Simulation summary

| Crystal | Symmetry | Case | Method | Result |
|---|---|---|---|---|
| Ge5Si6C5 | Cm, monoclinic | under 12 GPa pressure | LDA | longest distance from C to its first shell of neighbours 2.143 Å; change in volume -10.36 % |
| Ti4CN3 | Cmmm, orthorhombic | +0.8% biaxial strain parallel to (010) | PBEsol | longest distance from C to its first shell of neighbours 2.121 Å; strain normal to the (010) plane -0.317 % |
| VTa3C4 | P2_1/m, monoclinic | +2% biaxial strain parallel to (001) | PBEsol | longest distance from C to its first shell of neighbours 2.268 Å; strain normal to the (001) plane -1.360 % |
| Ge2CSe6 | C222 | at 3 GPa | PBE | longest distance from C to its first shell of neighbours 1.992 Å; change in volume -8.132 % |
| Ge7C | C2/m, monoclinic | +0.75% biaxial strain parallel to (001) | PBEsol | longest distance from C to its first shell of neighbours 2.101 Å; strain normal to the (001) plane -0.455 % |
| MoZr3C4 | C2/m, monoclinic | under uniaxial strain of +3% in the [001] direction | PBEsol | longest distance from C to its first shell of neighbours 2.389 Å; mean transverse strain -0.653 % |
| Mo2TaCN2 | Cm, monoclinic | -1.6% biaxial strain parallel to (100) | PBEsol | longest distance from C to its first shell of neighbours 2.204 Å; strain normal to the (100) plane 0.922 % |
| W3TaTi4C4 | Cm, monoclinic | +1% biaxial strain parallel to (001) | r2SCAN | longest distance from C to its first shell of neighbours 2.178 Å; strain normal to the (001) plane -1.028 % |
| Zr2CSi | Pmmn, orthorhombic | under 1.5 GPa pressure | r2SCAN | longest distance from C to its first shell of neighbours 2.578 Å; change in volume -0.983 % |
| GeSiCSn | Pmm2, orthorhombic | under 4 GPa pressure | r2SCAN | longest distance from C to its first shell of neighbours 1.889 Å; change in volume -3.680 % |
| TiSiC2 | Cm, monoclinic | +1.2% biaxial strain parallel to (001) | PBE | longest distance from C to its first shell of neighbours 2.102 Å; strain normal to the (001) plane -0.891 % |
| Nb2CN | Imma | +1% uniaxial strain along [100] | PBE | longest distance from C to its first shell of neighbours 2.238 Å; mean transverse strain -0.273 % |
| PbSiC2 | Pmm2, orthorhombic | under 0.5 GPa pressure | rev-vdW-DF2 | longest distance from C to its first shell of neighbours 1.507 Å; change in volume -1.002 % |
| WSiC2 | Cm, monoclinic | under uniaxial strain of +1% in the [100] direction | r2SCAN | longest distance from C to its first shell of neighbours 2.179 Å; mean transverse strain -0.276 % |
| Si5C3Ge2 | Imm2 | +1% uniaxial strain along [001] | PBE | longest distance from C to its first shell of neighbours 1.936 Å; mean transverse strain -0.239 % |
| LiC | Immm, orthorhombic | -2% biaxial strain parallel to (001) | PBE | longest distance from C to its first shell of neighbours 1.255 Å; strain normal to the (001) plane 0.700 % |
| Ti8CN3 | P2/m | +3% uniaxial strain along [010] | r2SCAN | longest distance from C to its first shell of neighbours 2.124 Å; mean transverse strain -0.620 % |
| Ti3HfCN | Amm2, orthorhombic | under uniaxial strain of -3% in the [100] direction | PBEsol | longest distance from C to its first shell of neighbours 2.218 Å; mean transverse strain 0.678 % |
| Si6C5Ge | Cm, monoclinic | under uniaxial strain of -0.8% in the [001] direction | PBEsol | longest distance from C to its first shell of neighbours 1.990 Å; mean transverse strain 0.192 % |
| Ta2WC3 | C2/m | -0.5% biaxial strain in the (001) plane | PBEsol | longest distance from C to its first shell of neighbours 2.213 Å; strain normal to the (001) plane 0.389 % |
| NbTa5C6 | C2/m, monoclinic | under uniaxial strain of +1.6% in the [100] direction | r2SCAN | longest distance from C to its first shell of neighbours 2.265 Å; mean transverse strain -0.397 % |
| GeSi9C2 | Pm, monoclinic | under uniaxial strain of -1% in the [100] direction | PBEsol | longest distance from C to its first shell of neighbours 2.052 Å; mean transverse strain 0.287 % |
| GeC5Si2 | Cm, monoclinic | under uniaxial strain of -2% in the [100] direction | r2SCAN | longest distance from C to its first shell of neighbours 2.011 Å; mean transverse strain 0.225 % |
| Sn2Si3CGe4 | Imm2, orthorhombic | +1% biaxial strain parallel to (001) | r2SCAN | longest distance from C to its first shell of neighbours 2.319 Å; strain normal to the (001) plane -0.794 % |